| crystal | symmetry | theory | volume [Å³/atom] |
|---|---|---|---|
| Hf$_{3}$Ti$_{2}$Ge$_{3}$ | P6$_{3}$/mcm, No. 193 | r²SCAN | 17.6 |
| Sc$_{8}$FeCu$_{2}$ | C2/m, No. 12 | revTPSS | 19.5 |